a bilayer of α-In2Se3 (fourfold side down) on α-In2Se3 (fourfold side up) in AcBbA AbBcA stacking, at -4% biaxial strain, sites lettered from the bottom, anions in capitals by optB86b-vdW (remark: not checked against measurements; a layer's own planes slip at some shifts, so it may keep its form only by symmetry; sensitive to the choice of valence shells) → energy relative to AcBbA BcCaB stacking 80.05 meV per unit cell, interlayer spacing between the facing atomic planes 3.770 Å